Simulation summary

Σ5 (001) twist grain boundary in rock-salt HfN by r²SCAN → shortest Hf-Hf distance 2.96 Å, shortest Hf-N distance 2.07 Å, shortest N-N distance 2.85 Å
symmetric tilt grain boundary in hcp Hf with tilt axis [1-210] and grain boundary plane (10-12) by r²SCAN → shortest Hf-Hf distance 3.00 Å